DFT results

VN (P-6m2), Pd diffusing interstitially / r2SCAN meta-GGA (remark: not checked against measurements) / migration energy for three-dimensional diffusion 1.06 eV / dissolution energy of Pd at the rate-limiting saddle point (reference: bulk palladium) 14.37 eV / E_int − E_min, with E_int for the true interstitial and E_min for the lowest-energy form, on a host site 0.07 eV / Em for the direct interstitial mechanism, solute never residing on a host site 1.62 eV
AlOs (Pm-3m), vacancy-mediated migration of Be, substitutional on the Os site, paired with V_Os / r2SCAN meta-GGA (remark: not checked against measurements; an upper bound; activation energies built on it missed their lab check) / migration energy for three-dimensional diffusion 2.93 eV / E_saddle,max (solute hops) − E_min (solute–vacancy pair) 2.57 eV